Computed values

PBEsol on HSE06 geometries predicts that the complex formed by Ge on the La site and Ge on the La site (GeLa–GeLa) in A-La2O3 (+1 charge state, S = 1/2, symmetry close to C1) (remark: this charge is never the stable one) has a combined contribution of all germanium atoms to the net spin magnetisation of 0.44 electrons, a combined contribution of all lanthanum atoms to the net spin magnetisation of 0.05 electrons and a combined contribution of all oxygen atoms to the net spin magnetisation of 0.51 electrons.
r2SCAN on HSE06 geometries predicts that the complex formed by Sc on the Zr site and Ge on the Zr site (ScZr–GeZr) in monoclinic ZrO2 in No. 14 (0 charge state, S = 1/2, symmetry close to C1) (remark: a lower, rearranged state exists) has a combined contribution of all germanium atoms to the net spin magnetisation of -0.01 electrons, a combined contribution of all oxygen atoms to the net spin magnetisation of 1.03 electrons, a combined contribution of all scandium atoms to the net spin magnetisation of 0.00 electrons and a combined contribution of all zirconium atoms to the net spin magnetisation of -0.02 electrons.
DD-PBE0 on HSE06 geometries gives Pd on the Ge site (PdGe) in rutile GeO2 in No. 136 (charge state -1, total spin 1/2, point group close to C2h) a combined contribution of all germanium atoms to the net spin magnetisation of 0.02 electrons, a combined contribution of all oxygen atoms to the net spin magnetisation of 0.31 electrons and a combined contribution of all palladium atoms to the net spin magnetisation of 0.67 electrons.